Calculated properties

Within r²SCAN, orthorhombic OZr₃ (space group Cmmm) is found to have a phonon-limited resistivity at 300 K along the best direction in r2SCAN of 16.84 μΩ cm, a ratio of the highest to the lowest resistivity by direction in r2SCAN of 2.38, a phonon-limited resistivity at 77 K by Ziman's formula in r2SCAN of 3.21 μΩ cm, a rise of the phonon-limited resistivity with temperature at 300 K in r2SCAN of 0.379 % per K, a Drude lifetime of the electrons at 300 K in r2SCAN of 13.2 fs and a plasma energy in r2SCAN of 3.83 eV.